DFT results

Ba5O13P3 (P63/m, No. 176) by r2SCAN → average on-site IFC (Ba) 105 N/m, average on-site IFC (P) 980 N/m, average on-site IFC (O) 280 N/m
GdKNaO5Ta (P4/nmm, No. 129) by r2SCAN → average on-site IFC (K) 33 N/m, average on-site IFC (Na) 83 N/m, average on-site IFC (Gd) 181 N/m, average on-site IFC (Ta) 698 N/m, average on-site IFC (O) 206 N/m
MgNiO2 (I41/amd, No. 141) by r2SCAN+U → average on-site IFC (Mg) 183 N/m, average on-site IFC (Ni) 211 N/m, average on-site IFC (O) 191 N/m
CuNaO2 (C2/m, No. 12) by r2SCAN → average on-site IFC (Na) 66 N/m, average on-site IFC (Cu) 436 N/m, average on-site IFC (O) 221 N/m